Simulation summary

hexagonal Na3Bi in P63/mmc, (0001) surface, 9.6 Å film by PBEsol => surface energy γ 0.3 J/m^2
WTiO4 in Pmn2_1, #31 by PBEsol => lowest zone-center optical phonon frequency (negative if imaginary) 110.8 cm⁻¹
CrNbS2Se2 in P2/m, sheet, 1 layer by rev-vdW-DF2 => net spin moment 0.4 μ_B/atom
CdPbSe2 in P4/mmm, #123 by LDA => electronic density of states near the Fermi level (within about 0.4 eV) 0.177 states/eV per atom
MgZn7O8 in P3m1, #156, neutral zinc monovacancy (V_Zn) (site 4 of 7), 48-atom supercell by PBE => average outward displacement of the defect's nearest neighbors 0.248 Å, maximum change in position of a host atom 0.252 Å
PbSnO2 in P4mm, #99, nanosheet, 2 monolayers by LDA (remark: doubtful) => electron affinity (EA) 4.4 eV
InAl2GaAs3Sb in P1, #1 by PBEsol => computed largest E_g near the Fermi energy 0.353 eV, computed gap between the highest occupied and lowest unoccupied levels 0.353 eV
Cd2ZnSeTe2 in Imm2, #44, (010)-oriented surface, film 8.7 angstroms in thickness by PBEsol => electron affinity (EA) 4.0 eV
Ta2O5 in Pbam, #55, tungsten on the tantalum site (W_Ta), site fraction 1/8 by AM05 (remark: doubtful: it includes the strain energy of another functional's geometry) => substitution energy 3.4 eV
HfZrGeSnO8 in I-4, neutral H interstitial, 24-atom cell by rev-vdW-DF2 => computed largest E_g near the Fermi energy 1.115 eV, computed gap between the highest occupied and lowest unoccupied levels 0.909 eV
Mo in Im-3m, (001) surface, 6.3 Å film by PW91 => electronic density of states near the Fermi level (within about 0.2 eV) 1.307 states/eV per atom
CdZn2In2O6 in R3m, #160, aluminum on the zinc site (Al_Zn) (site 1 of 2), site fraction 1/8 by PET-OMat-S (machine-learned potential) => substitution energy -3.7 eV
PdNiGeSi in Pmc21 by PBE => ΔE_f -0.4 eV atom⁻¹
In2GaAlAs4 in R3m, #160, neutral arsenic monovacancy (V_As) (next to 1 Ga and 3 In), 32-atom supercell by LDA (remark: doubtful) => net spin magnetization integrated over the cell 0.249 μB, largest atomic spin magnetic moment 0.048 μB
PbSnSSe in P3m1, #156 by rev-vdW-DF2 (remark: doubtful: the average over energy may be far from the value at the Fermi level itself, and can even change the other way) => electronic density of states near the Fermi level (within about 0.4 eV) 0.071 states/eV per atom
Na2PtH6 in Fm-3m, #225, (110)-oriented surface, film 5.1 angstroms in thickness by LDA => IP 6.2 eV